Crystal & Method & Remark & Thermochemical threshold energy at 0 K [eV] \\
\hline
electron-attachment-induced cleavage of vapor-phase SiFBrI$_{2}$ into neutral SiBrI$_{2}$ and the atomic fluorine anion & ωB97M-V//ωB97X-D3(BJ) & not checked against measurements & 2.93 \\